Calculated properties

According to r²SCAN+rVV10, Au₂AgGeTe₄ [I4̄2m, No. 121] has a modulus of rigidity of 12.4 GPa, a Young's modulus (Y) of 34.7 GPa, a Poisson's ratio ν of 0.40, a mass density of 7.51 g/cm³, a hydrostatic bulk modulus of 57.1 GPa and a universal anisotropy factor AU of 1.3.
According to r²SCAN+rVV10, TcRb₂Br₅F [I4mm, No. 107] has a ΔE_hull of 39 meV atom⁻¹, a cohesive energy (E_coh) of 3.38 eV per atom and a mass density of 4.21 g/cm³.
According to r2SCAN meta-GGA, ZrHf [C2/m, No. 12] has a lightness in the CIE L*a*b* color space of 83, a redness (a*) of -3, a b* of 2 and a C* of 3.
According to r2SCAN meta-GGA, Mn₁₁ZrB [P1, No. 1] has a maximum ρλ over the transport axes of 141 ×10⁻¹⁶ Ω m².